Computed values

- C2GaNb4P (space group P-6m2), neutral Nb interstitial, 32-site supercell: PBEsol average DOS within approximately ±0.4 eV of the Fermi level 0.357 states/eV per atom
- A15 AuNb3: SOGGA11 average DOS within approximately ±0.4 eV of the Fermi level 1.172 states/eV per atom
- Ru3Ta4W (space group I4/mmm): PBEsol average DOS within approximately ±0.4 eV of the Fermi level 0.863 states/eV per atom
- Co5Hf (space group F-43m), neutral Hf monovacancy, 24-site supercell: HSE06 average DOS within approximately ±0.4 eV of the Fermi level 0.312 states/eV per atom
- Hf2Se4TaTe2 (space group P3m1): SCAN+rVV10 average DOS within approximately ±0.4 eV of the Fermi level 0.311 states/eV per atom
- P2Ru2Sr (space group I4/mmm), neutral Ru antisite on the P site, 25-site supercell: r2SCAN-L average DOS within approximately ±0.4 eV of the Fermi level 0.635 states/eV per atom
- Zr5Pb3O (space group P63/mcm), F substituting for O, 1 in 4: r²SCAN average DOS within approximately ±0.4 eV of the Fermi level 0.527 states/eV per atom
- Sc4SbTe3 (space group I4/mmm), neutral Sc interstitial, 32-atom cell: r²SCAN average DOS within approximately ±0.4 eV of the Fermi level 0.703 states/eV per atom